Task: estimate the MS2 result for NaLiCuPS4 (space group I-4) (remark: doubtful: it includes the strain energy of another functional's geometry).
Answer: ΔE_mix vs. I-4 Na2CuPS4 and I-4 Li2CuPS4 -15.89 meV atom⁻¹